Computed values

Task: estimate the ωB97M-V/SMD//B3LYP-D4 result for the aqueous WO₂(OH)-OWO₂OH + H₂O₂ reaction (W–O cleaved, etchant O–O bond preserved, WO₃ cluster model) (3 additional explicit H₂O, etchant at 1 mol L⁻¹, path starting with binding of the new group at the metal center) (remark: this method missed its lab check; the change with temperature is unreliable; a lower path may exist; the metal has fewer neighbors than in many solids, so may react far more easily than its film; the metal may hold too few waters; ωB97M-V's barriers on metals are below measured ones; forms with a further bridge, which can be much lower, were left out).
Answer: Gibbs energy of activation at 80 °C taken as the largest increase from the reactants or any preceding minimum 67.7 kJ/mol and log10 of the pseudo-first-order Eyring rate constant per bond in s⁻¹ at 80 °C and 1 mol/L etchant 2.9